Computed values

- cubic strontium titanate, Te on the Ti site: the study of a defect (r²SCAN, against HSE06's band edges) defect formation energy at mid-gap under the most favorable growth conditions -1.08 eV
- γ-Ca2SiO4 (Pnma), interstitial H: the study of a defect (r²SCAN, against HSE06's band edges) defect formation energy at mid-gap under the most favorable growth conditions 1.15 eV